Simulation summary

PBEsol gives rutile TiO2 with 4 Sc for Ti and 4 Sb for Ti in 8 formula units (lowest arrangement found, stress-free, space group Cmmm) (remark: not checked against measurements) a frequency of the lowest optical mode at Γ in the 24-atom cell without LO-TO splitting of 98 cm^-1 and a frequency of the hardest optical Γ mode in the 24-atom cell with no LO-TO correction of 745 cm^-1.
RPBE//rev-vdW-DF2 predicts that the reaction C2H5* → CH3CH* + H* on N-terminated ε-TaN(10-11) (remark: not checked against measurements) has a reaction energy for separately adsorbed reactants and products of -0.51 eV.
TASK on r2SCAN geometries gives 4H-SiC (P63mc) with Ge on 2.08% of the C sites (1.0×10²¹ cm⁻³) (periodic array of neutral dopants, site beside 4 Si (quasi-cubic), at the undoped r2SCAN lattice, site symmetry 3m, no spin-orbit coupling) (remark: not checked against measurements; another form is close in energy, and other methods may prefer it) a change in VBM energy due to doping, with the host atom cores as reference of 0.362 eV, an unfolded weight at the valence band edge E$_{v}$ of 53 %, a Ge contribution to the valence band maximum of 19 %, a ΔE$_{C}$ on doping (host-core aligned) of 0.015 eV, a conduction-band-edge spectral weight after doping of 98 % and a projection of the CBM state onto Ge of 1.5 %.
PBEsol on HSE06 geometries gives a nitrogen atom occupying an oxygen lattice site ($\mathrm{N_{O}}$) in zircon-type hafnium orthosilicate (charge +2, spin 1/2, about C1 symmetry, nucleus: Hf with 8 O at 2.03 to 2.49 Å, 3.4 Å from the atom with the most spin) (remark: a lower, rearranged state exists) a N↑ − N↓ in the atom's Voronoi cell of 0.005 electrons.
r2SCAN molecular dynamics predicts that a PKA on the Ga sublattice of GaN (gallium(III) nitride) (space group P6$_{3}$mc, No. 186) (wurtzite, PKA bonded to 4 N, 192-atom supercell at 0 K, launched away from a bonded neighbor about 3° off that bond axis, 67° from the direction to a bonded neighbor, 72° from the c axis, impact parameter 1.3 Å with the Ga atom 4.3 Å ahead, single trajectory at a PKA energy of 24.8 eV) has a time of maximum E$_{pot}$ of 95.7 fs, a distance between the recoiling atom and its original site at the time of maximum PE of 3.40 Å, a shortest Ga-Ga interatomic distance in the supercell during the trajectory of 1.92 Å, a closest approach between any gallium atom and any nitrogen atom in the cell of 1.69 Å and a shortest N-N interatomic distance in the supercell during the trajectory of 2.72 Å.
detailed balance with unit sticking on rev-vdW-DF2 predicts that AlI on the Al/Sc-terminated (111) surface of Al$_{3}$Sc (remark: this method missed its lab check on binding energies) has a log10 of the desorption rate constant in s⁻¹ at 200 °C of -5.6, a log10 of the desorption rate constant in s⁻¹ at 300 °C of -1.9 and a log10 of the desorption rate constant in s⁻¹ at 400 °C of 0.8.
rev-vdW-DF2 predicts that the band of the rock of CH3 bonded to C (mixed with the rock of CH3 bonded to N; the highest in wavenumber of 3 such; 3 modes per cell) at the reacting site after the step N-H* + Hf(NEtMe)4 → N-Hf(NEtMe)3* + HNEtMe on AlN(10-10) slab with a single H adsorbed on every top-layer N and a single NH$_{2}$ on every top-layer Al (A$_{cell}$ = 0.9 nm²) (remark: the product may have lower forms) has a harmonic vibrational frequency (intensity-weighted average) of 1053 cm^-1.
r2SCAN predicts that Si-doped GaAs (F-43m, 6.9×10²⁰ cm⁻³, 3.12% of As sites substituted) (neutral dopants on a regular lattice, r2SCAN cell of the dopant-free crystal, SOC off) (remark: not checked against measurements) has a change in VBM energy due to doping, with the host atom cores as reference of 0.098 eV, an unfolded weight at the valence band edge E$_{v}$ of 97 %, a Si contribution to the valence band maximum of 3.5 %, a ΔE$_{C}$ on doping (host-core aligned) of 0.087 eV, a conduction-band-edge spectral weight after doping of 94 % and a projection of the CBM state onto Si of 0.6 %.
rev-vdW-DF2 on r2SCAN+rVV10 geometries predicts that the reaction Si-O + CH3OH → Si-OCH3 + H-O of one molecule with one Si-O bond in SiO$_{2}$ (amorphous) (single typical site: bond length 1.61 Å, Si under attack with 4 O neighbors, departing O with 2 Si neighbors and a bond angle of 158°) (remark: barely checked against measurements; a learned potential made the glass; probably about 0.2 eV too low, to judge by coupled cluster on molecules) has a TS energy (relative to the isolated molecule and bare glass) of 1.30 eV and a reaction barrier measured from the molecule's most stable state beside the bond of 1.47 eV.
harmonic transition-state theory on r2SCAN+rVV10//rev-vdW-DF2 predicts that cleavage of hydrogen from surface-bound CH$_{3}$CHCHC, with CH$_{2}$CHCHC and H both staying adsorbed, on C54-TiSi$_{2}$(111) terminated by silicon (remark: the same calculation in rev-vdW-DF2 missed its lab check on barriers; the surface itself rearranges) has a lg(k$_{fwd}$/s⁻¹) at 200 °C of 0.2, a lg(k$_{fwd}$/s⁻¹) at 300 °C of 2.4, a lg(k$_{fwd}$/s⁻¹) at 400 °C of 4.0 and a base-10 logarithm of the per-site reverse rate constant in s⁻¹ at 300 °C and unit coverages of 3.6.
PBEsol predicts that HfO$_{2}$:Ba (Pca2₁, 3.12% cation-site substitution, 1.56% of O sites vacant for charge balance) (biaxially strained (-2%) (001) film, single Hf$_{31}$BaO$_{63}$ SQS, coherent polarization reversal, O-crossing path through Pbcm (cation planes traversed)) (remark: not checked against measurements) has a total energy change on polarization reversal with the dopant configuration frozen of -0.1 meV per formula unit and a spontaneous polarisation along c, taken as half the switched charge of 63.4 μC/cm².
rev-vdW-DF2//r2SCAN+rVV10 gives H$_{2}$S-adsorbed hydroxylated bixbyite Y$_{2}$O$_{3}$ (111) surface, 3.1 bridging OH groups/nm² (molecular adsorption, coverage 0.52 nm⁻²) (remark: not checked against measurements; at best metastable, as a reacted form is lower in r2SCAN+rVV10) an E$_{ad}$ (negative values indicate attraction to the surface) of -0.59 eV.
r2SCAN+rVV10 gives a top Y atom (originally bonded to 8 F) carrying 1 acac (the surface has 1 F fewer) on (010) facet of YF$_{3}$ (A = 1.66 nm² per surface cell) a Bader partial charge on the yttrium atom of 2.41 e, a Σq_Bader over the ligands of -0.72 e, a displacement of the Y atom away from the surface of -0.05 Å, a shortest surface bond of the Y atom of 2.23 Å and a residual coordination number of the Y atom to the surface of 7.
r2SCAN+rVV10 on rev-vdW-DF2 geometries gives an ordered monolayer of the phosphonic acid C11H25O4P (R-PO(OH)2 → RPO3H* + H*, R = 11-hydroxyundecyl, H* on a surface anion) on clean (101) facet of anatase-phase TiO$_{2}$ (remark: not checked against measurements; a small difference, which magnifies errors) an incremental reaction energy per added molecule (2.58 → 3.45 nm⁻², negative if exothermic) of -2.9 eV.
LAK on r2SCAN geometries gives an O atom (bonded to 2 In, 1 Ga and 1 Zn; 3.13 Å from the defect) at interstitial H (charge +1; as a hydroxyl; nearest metals In at 2.6 Å, Zn at 2.6 Å, In at 2.6 Å, In at 2.6 Å and In at 2.7 Å) in amorphous In-Ga-Zn oxide (In:Ga:Zn = 5:1:3) (remark: such values missed their lab check; a learned potential made the glass) a ¹⁷O quadrupolar coupling constant C_Q of -2.39 MHz.
ωB97M-V//ωB97X-D3(BJ) predicts that the gas-phase dissociation VMe⁺ → V + CH3⁺ (remark: not checked against measurements; a structure keeps a stray imaginary mode; a ground state's spin is unsure) has a ΔE of dissociation at 0 K of 5.28 eV.
BEEF-vdW on rescaled rev-vdW-DF2 geometries gives atomic H on the Ru(0001) surface (1.7 H atoms/nm², most stable site) (remark: the same calculation in rev-vdW-DF2 missed its lab check on pure metals) an energy change per hydrogen atom adsorbed from H$_{2}$ gas (negative if energy is released) of -0.42 eV.
CCSD(T)//ωB97X-D3(BJ) gives the gas-phase ion-pair formation e⁻ + AsBr2 → AsBr⁺ + Br⁻ + e⁻ (remark: not checked against measurements) a minimum energy thermochemically required for the reaction at 0 K of 7.97 eV.
DD-PBE0 on HSE06 geometries predicts that the cobalt interstitial ($\mathrm{Co_{i}}$) in 4H-silicon carbide (4H polytype, charge +1, spin 1, about C3v symmetry, nucleus: Si with 4 C at 1.86 to 1.93 Å and 1 Co at 2.52 Å, 2.52 Å from the atom with the most spin, mean of 3 alike) (remark: the isotropic part lacks core polarization) has a Si-29 contact hyperfine constant of -7.13 MHz and an anisotropic ²⁹Si hyperfine constant b (A∥ = a + 2b) of -0.84 MHz.
rev-vdW-DF2//r2SCAN+rVV10 predicts that the reaction Ru(EtCp)2 → C14H17Ru* + H* (by C-H scission, on the surface's metal atoms; Ru(EtCp)2 = bis(ethylcyclopentadienyl)ruthenium) at a full inhibitor layer of butanal (bound by butanal → C4H7O* + ½ H2; 5.6 per nm²) on TiN(100) (clean surface) (slab cell with a surface area of 1.78 nm²) (remark: not checked against measurements) has a ΔE$_{rxn}$ (separated reactants → adsorbed products) of 2.50 eV.
a collision-limit estimate on ωB97M(2)//PBE0-D3(BJ) predicts that the gas-phase reaction [InH2(NEtMe)]2 → 2 InH2(NEtMe) (remark: not checked against measurements) has an upper-bound log10 k(p→∞) at 200 °C, with k in s⁻¹ of -2.8, an upper-bound log10 k(p→∞) at 300 °C, with k in s⁻¹ of 1.2 and an upper-bound log10 k(p→∞) at 400 °C, with k in s⁻¹ of 3.9.
r2SCAN ΔSCF on r2SCAN+rVV10 geometries gives a C atom (bonded to O and W, and to 2 Ru and Al of the surface; one of 3 alike) of intact adsorbed W(CO)6 on pristine RuAl (110) facet (θ = 1.00 nm⁻²) (remark: its lab check passed, but had no case like this; at best metastable, as a reacted form is lower) a C 1s core-level binding energy relative to E$_{F}$ (calibrated against one experimental peak) of 285.37 eV.
HISS predicts that Pt on Si's site next to Sn on Si's site in diamond cubic Si (space group Fd-3m) (net spin 1 μB at charge +1 and 0 μB at charge 0) (remark: the spin is unsure; such barriers missed their lab check, and real ones can be far lower) has a non-radiative electron-capture barrier by Marcus theory, starting from charge state +1 of 0.90 eV and a Marcus hole-capture barrier, q = 0 of 0.12 eV.
HISS predicts that a-InGaZnO (In:Ga:Zn = 2:1:3) with one O atom replaced by N (original O-site coordination: 1 Ga + 2 Zn at 1.78, 1.88 and 1.97 Å, respectively) (remark: a learned potential made the glass; not checked against measurements, and a related check on crystals missed; one site in one model) has an E$_{CBM}$ - E(-/+) of 0.73 eV and an E(-/+) - E$_{VBM}$ of 2.42 eV.
r2SCAN with a full core hole gives an O atom (neighbours Ga at 1.93 Å (which has 4 O), Ga at 1.98 Å (5 O), Zn at 2.06 Å (4 O), In at 2.33 Å (6 O); 2.44 Å from the defect) at an O vacancy (charge 0; the missing O was bonded to 1 In, 1 Ga and 2 Zn; nearest metals Zn at 1.4 Å, Zn at 1.7 Å, In at 2.3 Å, Ga at 2.7 Å and Ga at 3.1 Å) in amorphous InGaZnO4 (cooled at 3 K/ps) (remark: such values missed their lab check; a learned potential made the glass; includes a lasting rearrangement of the glass) an O K-edge absorption onset shift relative to the same atom without the defect of -0.10 eV and a centre-of-gravity shift of the O K-edge absorption spectrum with respect to the same atom in the defect-free cell of -0.27 eV.
r2SCAN+rVV10 predicts that a 3-atom W cluster on bare β-Si$_{3}$N$_{4}$(0001) (most stable structure located, not reacted with the substrate) (remark: this method missed its lab check; the surface is metastable, as it has a lower form) has a per-atom dissociation energy of the supported cluster into isolated adatoms of 0.13 eV, a formation energy per metal atom (reference: bulk metal) of 1.53 eV and a cluster binding energy per atom with respect to atoms in vacuum (> 0 if bound) of 6.83 eV.
transition-state theory with Eckart tunneling on CCSD(T)//ωB97X-D3(BJ) gives the gas-phase reaction NH3 + Si(OH)(OSiH3)3 → H2O + Si(NH2)(OSiH3)3 (second reactant: a molecular model of a lone silanol; surface modeled: silica) (remark: not checked against measurements) a log10 k$_{HPL}$ at 100 °C (k in cm³/molecule/s) of -35.5, a log10 k$_{HPL}$ at 200 °C (k in cm³/molecule/s) of -31.2, a log10 k$_{HPL}$ at 300 °C (k in cm³/molecule/s) of -28.3 and a log10 k$_{HPL}$ at 400 °C (k in cm³/molecule/s) of -26.3.
r2SCAN+rVV10//rev-vdW-DF2 gives the reaction Rh(MeCp)(chd)(g) + 6 (CH3)2NNH2(g) → Rh(s) + C6H6(g) + 6 CH3NCH2(g) + 6 HCN(g) + 21/2 H2(g) (chd: 1,3-cyclohexadiene) (remark: this method missed its lab check, putting depositions too far uphill) an electronic contribution to the reaction energy of 12.54 eV, a reaction free energy at 200 °C with each gas at 1 bar of -1.92 eV, a reaction free energy at 300 °C with each gas at 1 bar of -4.30 eV and a reaction free energy at 400 °C with each gas at 1 bar of -6.72 eV.
HSE06 (relaxed in HSE06) + transition-state theory with r2SCAN prefactors predicts that H_i in a-Ga-Zn-O (Ga:Zn = 5:1) (average over samples) (remark: a learned potential made the glass; the activation energy is too high, to judge by measurements) has a log D (base 10, D in cm²/s) at 100 °C with E$_{F}$ pinned at the CBM and trapping in the -1 charge state of -19.6, a log D (base 10, D in cm²/s) at 200 °C with E$_{F}$ pinned at the CBM and trapping in the -1 charge state of -15.7, a log D (base 10, D in cm²/s) at 300 °C with E$_{F}$ pinned at the CBM and trapping in the -1 charge state of -13.2 and a log D (base 10, D in cm²/s) at 400 °C with E$_{F}$ pinned at the CBM and trapping in the -1 charge state of -11.4.
rev-vdW-DF2 gives one antimony atom incorporated on the silicon sublattice in the outermost plane of the silicon-terminated (110) face of Mo$_{3}$Si (remark: this method missed its lab check on pure metals) a substitution energy of Sb for Si (Sb referenced to gas-phase SbH$_{3}$ minus 3/2 H$_{2}$, Si to solid Si) of -1.96 eV and a solute segregation energy (zero at the corresponding site 3.2 Å deep, negative where this site is more stable) of -2.34 eV.
transition-state theory on HSE06-D3(BJ)//r2SCAN+rVV10 gives HfCl4 adsorbed on amorphous WO$_{3}$ surface bearing 4.1 OH groups per square nanometer, a model of the native oxide on W metal (supercell area 1.46 nm², p$_{gas}$ = 10 Pa) (remark: not checked against measurements; one patch of a glass that a learned potential made) a log10 of the equilibrium fractional coverage of the molecular (non-dissociated) precursor state at 250 °C, ignoring its reactions of -0.8.
PBEsol predicts that Ce-alloyed anatase TiO$_{2}$ with 1 Ce on the Ti sublattice per 8 formula units (stress-free, space group Cm, the ideal anatase cell's axes a ≤ b) (remark: not checked against measurements; functionals give different space groups; includes local shifts around the defects) has a mean Ti polar displacement ⟨u$_{a}$⟩ of 0.006 Å, an average b-axis polar displacement of titanium atoms of 0.000 Å and a mean Ti polar displacement along the c axis of 0.054 Å.